{"formula": "nickel monoaluminide (NiAl)", "sg": "R3̄m, No. 166", "xc": "DFT-PBE", "density of states N(E) averaged over approximately E_F ± 0.2 eV [states/eV per atom]": 0.395, "mean carrier speed at the Fermi energy [10⁵ m/s]": 6.266}
{"formula": "CuAl2-type AgIn₂", "xc": "DFT (LDA)", "density of states N(E) averaged over approximately E_F ± 0.2 eV [states/eV per atom]": 0.422}
{"formula": "dhcp aluminium (101̄0) surface", "case": "film 12.4 angstroms in thickness", "xc": "PBE+D3(BJ)", "remark": "doubtful", "density of states N(E) averaged over approximately E_F ± 0.2 eV [states/eV per atom]": 0.365}
{"formula": "ordered ZrS₀.₅SeTe₀.₅", "sg": "Pm, No. 6", "xc": "SCAN", "remark": "doubtful", "density of states N(E) averaged over approximately E_F ± 0.2 eV [states/eV per atom]": 0.080}
{"formula": "ordered Hf₀.₅Ti₀.₅N", "sg": "Pmmn, No. 59", "xc": "r2SCAN+rVV10", "density of states N(E) averaged over approximately E_F ± 0.2 eV [states/eV per atom]": 0.351}
{"formula": "ordered TaAs₀.₅P₀.₅", "case": "film, in (010) orientation,, ~8 Å slab cut parallel to the {100} planes of the tetragonal parent structure", "xc": "DFT (LDA)", "density of states N(E) averaged over approximately E_F ± 0.2 eV [states/eV per atom]": 0.640}
{"formula": "AlB2-type scandium diboride (112̄0) surface", "case": "film 6.3 angstroms in thickness", "xc": "DFT-PBE", "remark": "doubtful", "density of states N(E) averaged over approximately E_F ± 0.2 eV [states/eV per atom]": 0.587}
{"formula": "CrMnP₂S₆", "sg": "C2, No. 5", "xc": "rev-vdW-DF2", "density of states N(E) averaged over approximately E_F ± 0.2 eV [states/eV per atom]": 0.222, "DOS spin polarization near E_F [%]": -91.88, "highest spin moment of any atom [Bohr magnetons]": 3.936}